Simulation summary

HISS run on O vacancy near the interface of SiO2 on 4H-SiC, polar (0001)/(000-1) faces, 3.5 Å into the amorphous SiO2 from interface 1, the Si face, (0001), of 4H-SiC against SiO2, total charge 0, reaction: Si-Si + a free H atom → Si• + H-Si, or a bridge of H (remark: one path at one site in one model; not checked against measurements) finished: energy of the transition state relative to the neutral site alone and a free H atom = 0.42 eV
r2SCAN+rVV10 run on near-interface O vacancy in SiO2/Si(001), 5.9 Å into the amorphous SiO2 from interface 1, total charge 0, reaction: Si-Si + a free H atom → Si• + H-Si, or a bridge of H (remark: one path at one site in one model; more than one step, with one saddle converged; r2SCAN's zero-point terms may not suit the hybrids; not checked against measurements) finished: energy of the transition state relative to the neutral site alone and a free H atom = 0.03 eV
LC-ωPBE run on regular Si–O bond near the SiO2/GaN(1-100) interface, 1.3 Å into the amorphous SiO2 from interface 1, total charge 0, reaction: among the atoms of Si-O + a free H atom, a step that forms O-H (remark: one path at one site in one model; a more direct path may be much lower; not checked against measurements) finished: energy of the transition state relative to the neutral site alone and a free H atom = 1.61 eV